Computed values

- Ga$_2$O$_3$ in the amorphous phase, O atom (bonded to 3 Ga; 3.02 Å from the defect) at interstitial H (charge -1; as H on metal; nearest metals Ga at 1.5 Å, Ga at 2.4 Å, Ga at 3.1 Å, Ga at 3.2 Å and Ga at 3.3 Å): r2SCAN meta-GGA (remark: such values missed their lab check; a learned potential made the glass; usually not the lowest form at this charge) NQCC C_Q for ¹⁷O 5.11 MHz, EFG tensor asymmetry 0.19
- indium zinc oxide (amorphous, 1 In per 3 Zn), O atom (bonded to 3 Zn at 1.90 to 1.94 Å), defect-free, melt-quenched sample 5: LAK on r2SCAN geometries (remark: such values missed their lab check; a learned potential made the glass) NQCC C_Q for ¹⁷O 3.31 MHz